Simulation summary

ωB97M-V//r2SCAN+rVV10 run on Al(acac)3 adsorbed on α-cristobalite SiO2(101) with 4.9 single silanols per nm², coverage 0.61 per nm², intact (remark: the same calculation in r2SCAN+rVV10 missed its lab check) finished: ΔE_ads (negative means binding) = -1.53 eV